At the LDA level, Y2SiSe (P4/mmm) shows a ΔE_f of -1.4 eV per atom.
According to PET-OMat-S (machine-learned potential), In2NP (R3m) has a ΔE_f of 0.1 eV per atom.
At the r2SCAN+rVV10+SOC level, B2Al4N3As3 (P3m1) shows a ΔE_f of -0.4 eV per atom.
At the PBEsol level, K2SrSiO4 (I-42m) shows a ΔE_f of -2.4 eV per atom.
According to r2SCAN, the rubidium silver chloride RbAgCl2 (P4/nmm) has a ΔE_f of -1.4 eV per atom.
According to MS0, the lanthanum tantalum nickel germanide LaTaNi2Ge2 (P-3m1) has a ΔE_f of -0.6 eV per atom.
According to r2SCAN+rVV10, LaIn2SbTe6 (Pm) has a ΔE_f of -0.6 eV per atom.
At the LDA level, Nb3Mo3Al2 (Pmm2) (remark: doubtful: it includes the strain energy of another functional's geometry) shows a ΔE_f of -0.2 eV per atom.